When an isolated iridium adatom on the (111) surface of copper subjected to 3% tensile biaxial strain is calculated with transition-state theory on RPBE with r2SCAN+rVV10's prefactor (remark: not checked against measurements; functionals disagree on its spin; only a scale, as the barrier is under 3 kT), the rate per path of hopping in the easiest direction (100 °C) is 1.4e+11 s⁻¹, the rate per path of hopping in the easiest direction (250 °C) is 2.9e+11 s⁻¹ and the rate per path of hopping in the easiest direction (400 °C) is 4.3e+11 s⁻¹.